First-principles data

Compound & Space group & Case & Method & Remark & ΔEf [eV] \\
\hline
Ga5AlP3As3 & P1, no. 1 & neutral phosphorus monovacancy (VP) (site 2 of 3), 36-atom cell, from the pure elements & MACE-MPA-0 (machine-learned potential) & - & 2.85 \\
TiSiC2 & R3m, no. 160 & neutral silicon-on-titanium antisite defect (SiTi), 28-atom cell, from the pure elements & rev-vdW-DF2 & doubtful: it includes the strain energy of another functional's geometry & 0.07 \\
WSSe & P-3m1, no. 164 & neutral tungsten monovacancy (VW), 24-atom cell, from the pure elements & PBE & doubtful: it includes the strain energy of another functional's geometry & 5.03 \\
ZnGa2S2Se2 & Cmm2, no. 35 & neutral selenium monovacancy (VSe), 28-atom cell, from the pure elements & MACE-MPA-0 (machine-learned potential) & - & 2.40 \\
Cd3Zn3TeS2Se3 & P31m, no. 157 & neutral tellurium-on-cadmium antisite defect (TeCd), 36-atom cell, from the pure elements & r2SCAN+D3(BJ) & doubtful: it includes the strain energy of another functional's geometry & 3.07 \\
CdCaO2 & P-4m2 & neutral Ca vacancy, 32-atom cell, from the pure elements & LDA & doubtful: it includes the strain energy of another functional's geometry & 9.94 \\
In6AlPAs6 & P1, no. 1 & neutral interstitial phosphorus (P_i), 28-atom cell, from the pure elements & LDA & doubtful: it includes the strain energy of another functional's geometry & 1.93 \\
MgRuSn4 & I4/mcm, no. 140 & neutral ruthenium monovacancy (VRu), 24-atom cell, from the pure elements & MACE-MPA-0 (machine-learned potential) & - & 1.64 \\
AlP & Imm2, no. 44 & neutral phosphorus-on-aluminum antisite defect (PAl), under -1% of biaxial strain in the (110) plane, 32-atom cell, Al-rich & PET-OMat-S (machine-learned potential) & - & 4.06 \\
LiGaS2 & Pmn21, no. 31 & neutral sulfur monovacancy (VS) (next to 1 Ga and 3 Li), 32-atom cell, from the pure elements & PBE & doubtful: it includes the strain energy of another functional's geometry & 1.47 \\
CuHf2Sb3 & P-4m2, no. 115 & neutral antimony monovacancy (VSb) (5-fold site), 24-atom cell, from the pure elements & MACE-MPA-0 (machine-learned potential) & - & 2.66 \\
LiYAgP2 & P2/m, no. 10 & neutral nitrogen interstitial (N_i), 30-atom cell, from the pure elements & PBEsol & - & 0.85 \\
CoNi3Si8 & Pmmm, no. 47 & neutral interstitial cobalt (Co_i), 24-atom cell, from the pure elements & PBEsol & - & -0.14 \\
Be3Ga & P-6m2, no. 187 & neutral beryllium-on-gallium antisite defect (BeGa), 48-atom cell, Be-rich & PBE & doubtful: it includes the strain energy of another functional's geometry & 0.54 \\
MgZn3O4 & Pm-3m, no. 221 & neutral zinc monovacancy (VZn), 32-atom cell, from the pure elements & SevenNet-0 (machine-learned potential) & - & 3.68 \\
NaLiAl2O4 & C2/m, no. 12 & neutral sodium-on-lithium antisite defect (NaLi), 32-atom cell, from the pure elements & r2SCAN+rVV10 & doubtful: it includes the strain energy of another functional's geometry & 0.56 \\
AuAg9InSn & P4mm, no. 99 & neutral silver monovacancy (VAg) (next to 8 Ag and 4 Au), 24-atom cell, from the pure elements & r²SCAN & - & 0.77 \\
ThAu2 & P6/mmm & neutral He interstitial, 36-atom cell, Th-rich & PBEsol & - & 2.13 \\
KBe2BO3F2 & R32, no. 155 & neutral fluorine monovacancy (VF), 36-atom cell, from the pure elements & SevenNet-l3i5 (machine-learned potential) & - & 5.48 \\
Co4GeSi3 & R3 & neutral Si-on-Co antisite (next to 6 Co, 1 Ge and 6 Si), 32-atom cell, from the pure elements & SevenNet-0 (machine-learned potential) & - & 2.42 \\
NbPS & Immm, no. 71 & neutral sulfur-on-phosphorus antisite defect (SP), 30-atom cell, from the pure elements & PET-OMAD-S (machine-learned potential) & - & 0.19 \\
GeSi3O8 & P-4, no. 81 & neutral oxygen monovacancy (VO) (next to 1 Ge and 1 Si), 24-atom cell, from the pure elements & PBEsol & - & 3.85 \\
CdMg4SeTe4 & R-3m, no. 166 & neutral lithium interstitial (Li_i), 30-atom cell, from the pure elements & r²SCAN & doubtful: it includes the strain energy of another functional's geometry & -0.49 \\
In3Al3P2Sb4 & P3m1, no. 156 & neutral phosphorus monovacancy (VP) (site 2 of 2), 36-atom cell, from the pure elements & PBEsol & doubtful & 2.38 \\
ReO3-type WO3 & - & neutral hydrogen interstitial (H_i), 32-atom cell, W-rich & PBE & doubtful: it includes the strain energy of another functional's geometry & 2.49 \\
MgCdZn2O4 & P3m1, no. 156 & neutral magnesium-on-zinc antisite defect (MgZn) (site 2 of 2), 32-atom cell, from the pure elements & AM05 & doubtful: it includes the strain energy of another functional's geometry & -2.42 \\
WTiIr2O8 & Immm, no. 71 & neutral hydrogen interstitial (H_i), 24-atom cell, from the pure elements & PBE & doubtful: it includes the strain energy of another functional's geometry & 0.23 \\
W2Si3Ge & Amm2, no. 38 & neutral silicon-on-tungsten antisite defect (SiW) (next to 2 Ge and 8 Si), 36-atom cell, from the pure elements & PBEsol & - & 4.38 \\
Li4Na2HgPb & P4/mmm & neutral Na-on-Pb antisite, 32-atom cell, from the pure elements & r²SCAN & - & 1.77 \\
Cd4S2SeTe & Pm, no. 6 & neutral tellurium-on-cadmium antisite defect (TeCd) (next to 1 S, 1 Se and 2 Te), 32-atom cell, from the pure elements & LDA & doubtful: it includes the strain energy of another functional's geometry & 2.57 \\
Si2GeO6 & C2, no. 5 & neutral oxygen monovacancy (VO) (site 3 of 3), 54-atom cell, from the pure elements & MACE-MPA-0 (machine-learned potential) & - & 5.70 \\
MgZn4O5 & R-3m, no. 166 & neutral oxygen monovacancy (VO) (site 1 of 3), 40-atom cell, from the pure elements & PBEsol+D3(BJ) & doubtful: it includes the strain energy of another functional's geometry & 5.43 \\